First-principles data

Formula & Theory & Remark & Log10 of the forward rate constant in s⁻¹ (200 °C) & Log10 of the forward rate constant in s⁻¹ (300 °C) & Log10 of the forward rate constant in s⁻¹ (400 °C) & Log10 of the backward rate constant in s⁻¹ (300 °C, per site at unit coverages) \\
\hline
elementary step CH$_{3}$CH$_{2}$CH$_{2}$CH* + * → CH$_{3}$CH$_{2}$CH$_{2}$C* + H* on Ir(111) & harmonic transition-state theory on r2SCAN+rVV10//rev-vdW-DF2 & the same calculation in rev-vdW-DF2 missed its lab check on barriers; the saddle is mainly another motion than the bond's breaking & 11.1 & 11.3 & 11.5 & 2.1 \\